DFT results

LiSbO2 (space group R-3m) was studied in PBE+D3(BJ), where its effective mass of electrons equals 0.36 m_e.

Within PBE, SrPbTi2O6 (space group Pmm2) (at 16 GPa) (remark: doubtful) is found to have an effective mass of electrons of 0.62 m_e.

Pb3Mg2Se5 (space group I4/mmm) (under uniaxial strain of -0.8% in the [100] direction) was studied in optB88-vdW, where its effective mass of electrons equals 0.20 m_e.

Within PBE, AlInSc2O6 (space group R3) (under biaxial strain of -2% in the (0001) plane) is found to have an effective mass of electrons of 0.47 m_e.

Within AM05, InAlO3 (space group R3c) (under biaxial strain of -1.6% in the (0001) plane) is found to have an effective mass of electrons of 0.30 m_e.

Cd5S4Se (space group R3m) (under biaxial strain of -1.6% in the (10-10) plane) was studied in PBE+D3, where its effective mass of electrons equals 0.11 m_e.

YLa5O9 (space group P3m1) was studied in PBE (remark: doubtful), where its effective mass of electrons equals 1.94 m_e.

NaNO2 (space group Imm2) (under uniaxial strain of +1% in the [010] direction) was studied in PBEsol+D3, where its effective mass of electrons equals 2.86 m_e.

BiRbK2Cl6 (space group Fm-3m) (under 1.5 GPa pressure) was studied in LDA, where its effective mass of electrons equals 0.56 m_e.

Within GLLB-SC, Zn2CdTe3 (space group C2221) (+2.25% biaxial strain in (100), no Poisson relaxation) is found to have an effective mass of electrons of 0.08 m_e.

Within r²SCAN, Na2Si2O5 (space group Ccc2) (-0.5% biaxial strain in the (001) plane) is found to have an effective mass of electrons of 0.52 m_e.

ZnGeN2 (space group R-3m) (under biaxial strain of +1.5% in the (10-10) plane) was studied in r²SCAN, where its effective mass of electrons equals 0.32 m_e.

Mg2Zn3O5 (space group R-3m) (at 9 GPa) was studied in r²SCAN, where its effective mass of electrons equals 0.30 m_e.

Y2GeSiO7 (space group Cm) was studied in r²SCAN, where its effective mass of electrons equals 0.48 m_e.

Within rev-vdW-DF2, β-MoHg2O4 (space group P21/c) (under uniaxial strain of +2.4% in the [001] direction) (remark: doubtful) is found to have an effective mass of electrons of 1.32 m_e.

Within PBEsol, a two-dimensional crystal of Sn2TiZrS8 is found to have an effective mass of electrons of 0.97 m_e.

Within PBE, AlGaY2N4 (space group P3m1) (under 3 GPa pressure) is found to have an effective mass of electrons of 0.19 m_e.

Mg2CdIn2SiO8 (space group Cm) (+1.6% biaxial strain in the (001) plane) was studied in PBE, where its effective mass of electrons equals 0.26 m_e.

Within optB88-vdW, OsSb2 (space group Pnnm) (remark: doubtful) is found to have an effective mass of electrons of 0.82 m_e.

VLiRb2S4 (space group Fddd) (in the unit cell of Cs2LiVS4) was studied in PBE, where its effective mass of electrons equals 1.99 m_e.

SnPbCa2O6 (space group Pmm2) (in the unit cell of Ca2TiSnO6) was studied in PBE, where its effective mass of electrons equals 0.23 m_e.

Y2ScGaN4 (space group R-3m) (-4.5% uniaxial strain along [1-100], other dimensions held) was studied in mBJ (remark: doubtful), where its effective mass of electrons equals 0.40 m_e.

Bi2Sb2S3Se3 (space group R3m) (under 1 GPa pressure) was studied in PBE+D3(BJ) (remark: doubtful: the gap is so narrow that the bands may be inverted), where its effective mass of electrons equals 0.18 m_e.

CuNa2ClBr2 (space group P3m1) was studied in PBE+D3(BJ), where its effective mass of electrons equals 0.31 m_e.